{"formula": "α-cristobalite SiO2(101) with 4.9 single silanols per nm²", "case": "band of the Si-O stretch of OH bonded to Hf and Si (one mode per cell) at the reacting site before the step O-HfCl3* + H2 → O-HfHCl2* + HCl (earlier: HfCl4 binds at O-H and loses Cl as HCl), 1.6 nm² cell", "xc": "rev-vdW-DF2", "remark": "such values missed their lab check in r2SCAN+rVV10; less sure, as it couples to atoms that were held", "ν̃_harm [cm⁻¹]": 799}